{"formula": "protonation of adsorbed acac by NH3* to form Hacac* and NH2* on Mo(110)", "case": "Hacac: acetylacetone (enol), acac: acetylacetonate", "xc": "r2SCAN+rVV10//rev-vdW-DF2", "remark": "the same calculation in rev-vdW-DF2 missed its lab check; the barrier may be too low, as DFT didn't follow the whole path", "transition-state energy relative to the separately adsorbed reactants [eV]": 1.07}
{"formula": "clean Ru(0001)", "case": "reaction [C6H17NSi2]H* + Ru(EtCp)2 → [C6H17NSi2]Ru(EtCp)* + EtCpH (Ru(EtCp)2 = bis(ethylcyclopentadienyl)ruthenium) at a full inhibitor layer of hexamethyldisilazane (bound by SiMe3(NHSiMe3) → Si2C6H18N* + ½ H2; 1.9 per nm²), surface cell area 1.57 nm²", "xc": "r2SCAN+rVV10", "reacting H-C distance at the transition state [Å]": 1.33, "reacting Ru-N distance at the transition state [Å]": 2.18, "reacting N-H distance at the transition state [Å]": 1.43, "shortest reacting Ru–C distance at the TS (of 5) [Å]": 2.15, "TS Ru–C distance (reacting, longest of 5) [Å]": 3.08}
{"formula": "slab model of the antipolar orthorhombic Pbca Hf0.5Zr0.5O2 (210) surface (free-standing, 3 cation layers)", "case": "clean slab, Hf and Zr on alternating planes, indexed to a 10.0 × 5.2 × 5.1 Å bulk cell", "xc": "HSE06 on r2SCAN+rVV10 geometries", "remark": "not checked against measurements", "relative energy of the parent bulk polymorph, referenced to bulk monoclinic P21/c [meV per cation]": 55.9}
{"formula": "AlH(CH3)* → Al(CH3)* + H* on Al/Rh-terminated RhAl(110)", "xc": "harmonic transition-state theory on rev-vdW-DF2", "remark": "this method missed its lab check on barriers", "log10 of the reverse reaction rate per site in s⁻¹ at unit coverages and 300 °C": 12.2}
{"formula": "β-Ga2O3", "sg": "C2/m", "case": "chlorine interstitial migration, path: the lowest for long-range travel along one line, charge -1", "xc": "DFT-HSE06", "remark": "not checked against measurements", "barrier height for migration [eV]": 0.23}
{"formula": "polar o-HfO2 with 6.25% of the cations replaced by Al and 1.56% of the O sites left vacant as compensation", "case": "ε = +2% (biaxial), (001) film, Hf30Al2O63 SQS supercell, uniform P reversal, oxygen moving across the cation planes via a Pbcm structure", "xc": "DFT-PBEsol", "remark": "the same calculation in r2SCAN+rVV10 missed its lab check; real films switch at far lower fields", "theoretical intrinsic coercivity from the steepest slope of the polarization-reversal path, forward [MV/cm]": 19.9, "homogeneous-switching coercive field from the path's steepest slope, backward [MV/cm]": 16.9}
{"formula": "the aqueous half-reaction [Ru(C2O4)(H2O)4]⁺ + e⁻ ⇌ [Ru(C2O4)(H2O)4]", "case": "ligand, in any protonation state: oxalate", "xc": "PBE0-D3(BJ)/SMD//B3LYP-D4 with 12 explicit outer waters", "remark": "the method's mean absolute error on like measurements is 0.19 V", "E° vs SHE [V]": -0.24}
{"formula": "β-Si3N4", "sg": "P63/m", "case": "C on N's site next to P on Si's site, charge -1, spin 1/2, on the N site with 3 Si at a mean 1.74 Å, about Cs symmetry, nucleus: Si with 4 N at 1.71 to 1.75 Å, 2.91 Å from the atom with the most spin, mean of 2 alike", "xc": "r2SCAN on HSE06 geometries", "remark": "this charge is never the stable one", "integrated spin magnetization in the atom's Voronoi volume [electrons]": 0.008}
{"formula": "nitrogen vacancy (V_N) in the vicinity of the Si3N4/Si(001) interface", "case": "2.1 Å into the amorphous Si3N4 from interface 1, total charge +2, reaction: H in the N vacancy → the vacancy + H on a nearby anion", "xc": "DFT-r2SCAN", "remark": "one path at one site in one model; the products have a lower arrangement; not checked against measurements", "reverse barrier [eV]": 0.75, "energy change of the reaction (products minus reactants) [eV]": 0.90}
{"formula": "a-InGaZnO4 (low density, 5.53 g/cc)", "case": "O atom (bonded to 2 In and 2 Zn; 3.65 Å from the defect) at an O vacancy holding two H (charge 0; as two H on metals; the missing O was bonded to 3 In and 1 Ga; nearest metals Ga at 1.9 Å, In at 2.3 Å, In at 2.4 Å, In at 2.8 Å and In at 3.6 Å)", "xc": "DFT-r2SCAN", "remark": "not checked against measurements; a learned potential made the glass; includes a lasting rearrangement of the glass; with the core hole its sign may differ", "O 1s binding energy shift without final-state effects, relative to the O average in the defect-free film [eV]": -0.38, "initial-state contribution to the O 1s binding energy shift, referenced to the same atom with no defect present [eV]": -0.27}
{"formula": "Sn substituting for In, with H added, near the a-HfO2/a-In3GaZn2O8 interface", "case": "in the amorphous In3GaZn2O8, 3.1 Å away from interface 1", "xc": "DFT-r2SCAN", "remark": "one site in one model; shallow levels aren't counted", "stable charge state across the a-In3GaZn2O8 band gap [e]": 2}
{"formula": "non-crystalline In–Ga–Zn oxide with [In]:[Ga]:[Zn] = 1:4:1", "case": "O atom (bonded to 2 In and 1 Ga; 2.80 Å from the defect) at an O vacancy holding one H (charge -1; as H on metal; the missing O was bonded to 1 In and 2 Ga; nearest metals Ga at 1.4 Å, In at 1.9 Å, Ga at 2.1 Å, In at 3.4 Å and Ga at 3.5 Å)", "xc": "DFT-r2SCAN", "remark": "not checked against measurements; a learned potential made the glass; metals trap two of the electrons, and in HSE06 such forms are almost never as stable as charge +1; without the cell's charged background, about 0.2 eV higher per unit of positive charge; with the core hole its sign may differ", "O 1s binding energy shift without final-state effects, relative to the O average in the defect-free film [eV]": -0.77, "initial-state contribution to the O 1s binding energy shift, referenced to the same atom with no defect present [eV]": -0.11}
{"formula": "C6H6O3(aq) ⇌ H⁺(aq) + C6H5O3⁻(aq)", "case": "ligand, in any protonation state: maltolate", "xc": "DLPNO-CCSD(T)/CBS//B3LYP-D4 plus ωB97M-V/SMD solvation with no outer waters and a literature proton hydration energy", "remark": "the same calculation in ωB97M-V/SMD missed its lab check; the method's mean absolute error on like measurements is 3.2 log units", "pK_a at 25 °C": 14.9}
{"formula": "CH3NCH2 adsorbed on Mo/Si-terminated tetragonal MoSi2(110)", "xc": "rev-vdW-DF2", "change in zero-point energy upon adsorption [eV]": 0.04, "q_Bader(ads) [e]": -1.36, "ΔΦ upon adsorption (1 adsorbate per 1.25 nm²) [eV]": -0.45, "highest harmonic vibrational frequency of the adsorbate [cm-1]": 2994}
{"formula": "Si42C10O64 model of amorphous silicon oxycarbide containing 9 at.% carbon and no hydrogen", "case": "one NH3 molecule, saddle point at the diffusion bottleneck in one simulation cell, ring of 9 Si + 2 C + 7 O, center 1.57 Å from the nearest unperturbed host atom, closest contact d(H–O) = 1.70 Å", "xc": "r2SCAN+rVV10", "remark": "the glass is a bond-switching model; for the intact gas, which may also react with the glass", "largest harmonic wavenumber of the guest species with the host immobilized [cm-1]": 3570, "2nd highest harmonic normal-mode frequency of the gas species with the glass network fixed [cm-1]": 3470, "3rd highest guest harmonic frequency in the frozen-host approximation [cm-1]": 3380, "4th largest harmonic wavenumber of the guest species with the host immobilized [cm-1]": 1630, "5th largest harmonic wavenumber of the guest species with the host immobilized [cm-1]": 1600, "6th largest harmonic wavenumber of the guest species with the host immobilized [cm-1]": 1380}
{"formula": "Cr3Si-type SnMo3", "case": "DFT-r2SCAN optimised crystal structure", "xc": "DFT-r2SCAN", "areal ballistic conductance for transport normal to the (001) plane [×10¹⁵ S/m²]": 0.775, "areal ballistic conductance for transport normal to the (110) plane [×10¹⁵ S/m²]": 0.754, "areal ballistic conductance for transport normal to the (111) plane [×10¹⁵ S/m²]": 0.754}
{"formula": "P21/c-phase HfO2 with 6.25% of cation sites Al, 6.25% of cation sites Y and 3.12% of O sites vacant to compensate charge", "case": "σ = 0, single SQS configuration, Hf28Al2Y2O62", "xc": "HSE06 on r2SCAN+rVV10 geometries", "remark": "not checked against measurements; the polar phase is strongly distorted", "energy of the highest filled state with respect to the polar Pca2_1 phase's, with the anions as the alignment reference [eV]": 0.07, "conduction-band offset relative to the polar Pca21 phase (anion-aligned) [eV]": -0.32}
{"formula": "protonolysis reaction SiH2Cl2(g) + HN(CH3)2(g) → SiHCl2N(CH3)2(g) + H2(g)", "xc": "ωB97X-D3(BJ)", "reaction entropy ΔSr (298 K, 1 bar) [J/(mol K)]": -38.0, "ΔZPE_rxn [kJ/mol]": -19.7}
{"formula": "organosilicate glass (SiCOH) with CH2 as a quarter of its bridges (modelled as Si32C16O48H32)", "case": "reaction Si-C + HF → Si-F + H-C of one molecule with one Si-C bond, at one 1.86 Å bond picked for a low transition state, with the attacked Si bonded to 2 O and 2 C, and the leaving C to 2 H and 2 Si at angles of 105°, 106° and 126° to the bond", "xc": "rev-vdW-DF2 on r2SCAN+rVV10 geometries", "remark": "not checked against measurements; the glass is a bond-switching model", "relative energy ΔE of the reactant complex (free gas + empty glass = 0) [eV]": -0.36}
{"formula": "perovskite SrTiO3 with 1 Zn_Ti and 2 Ta_Ti substitutions in 4 formula units", "case": "most stable configuration found, fully relaxed, P1 symmetry, pseudocubic a ≤ b ≤ c, clamped single-domain values at 0 K", "xc": "DFT-PBEsol", "remark": "the same calculation in r2SCAN+rVV10 missed its lab check; functionals disagree on whether it's polar; the cell is polar, so this may be a frozen ferroelectric's response; omits the quantum motion that keeps real SrTiO3 non-polar", "secant permittivity along a between ±1 MV/cm": 125, "induced polarization along the a axis at 1 MV/cm for the stiffer field polarity [μC/cm2]": 9.63, "Wst (1 MV/cm, E ∥ a, stiffer sense) [J/cm³]": 3.54, "field-induced polarization along a at 1 MV/cm (softer sense) [μC/cm2]": 12.28, "energy-storage density W at E = 1 MV/cm (E ∥ a, softer sense) [J/cm³]": 3.51}
{"formula": "Ruddlesden-Popper Sr3Ti2O7 with 1 Ca for Sr in 2 formula units", "case": "stress-free, space group P1, the ideal Ruddlesden-Popper cell's axes a ≤ b", "xc": "PBEsol on r2SCAN+rVV10 geometries", "remark": "this method missed its lab check", "electronic dielectric constant along a": 5.53, "ε∞ along b": 5.53, "clamped-ion dielectric constant in the c direction": 5.27}
{"formula": "gas-phase dissociation TaCl4(SMe) → TaCl4 + SMe", "xc": "B2GP-PLYP-D3(BJ)//ωB97X-D3(BJ)", "remark": "not checked against measurements", "dissociation energy at 0 K [eV]": 2.93}
{"formula": "clean Cu(111)", "case": "reaction Et2S2 → C2H5S* + C2H5S* (Et2S2 = diethyl disulfide), 0.88 nm² supercell, gas pressure 10 Pa", "xc": "transition-state theory on optB88-vdW//r2SCAN+rVV10", "remark": "r2SCAN+rVV10 missed its lab check on sticking probabilities; crowded by its periodic images", "base-10 logarithm of the per-site net rate in s⁻¹ at 150 °C, assuming no competing reactions": 4.4, "base-10 logarithm of the per-site net rate in s⁻¹ at 250 °C, assuming no competing reactions": 4.3, "base-10 logarithm of the per-site net rate in s⁻¹ at 350 °C, assuming no competing reactions": 4.3, "base-10 logarithm of the per-site net rate in s⁻¹ at 450 °C, assuming no competing reactions": 3.3}
{"formula": "SiO2/Si3N4 stack", "case": "Si atom (bonded to 1 H at 1.46 Å and 3 N at 1.72 to 1.75 Å; 6.8 Å into the amorphous Si3N4 from the interface) in a stack", "xc": "PBEsol ΔSCF on HSE06 geometries", "remark": "atoms' shifts narrowly missed their lab check; one small model of the interface; the frozen core made Si's shifts 12% too large in test molecules", "Si 2p chemical shift from the average binding energy in the bulk-like region of the amorphous Si3N4 [eV]": -0.52, "initial-state Si 2p CLS (vs. a-Si3N4 interior average) [eV]": -0.55, "Si 2p binding-energy shift due to final-state effects (reference: average line inside the amorphous Si3N4 film) [eV]": 0.03}